Task: estimate the r2SCAN+rVV10 result for the etch step (*O)3Si(OH) + HF(g) → (*O)3SiF + H2O(g) (HF replacing OH) on amorphous SiO2 with 4.1 OH per nm² (at a site where one Si atom starts bonded to O at 1.59, O at 1.61, O at 1.64, O at 1.65 Å, 1.45 nm² cell) (remark: this method missed its lab check on barriers; a lower path may exist; one patch of a glass that a learned potential made; one site of one small amorphous model; the surface is metastable, as it has a lower form).
Answer: Ea from the adsorbed state 1.48 eV, transition-state energy relative to the separated reactants 0.74 eV and reverse activation barrier relative to the adsorbed products 1.61 eV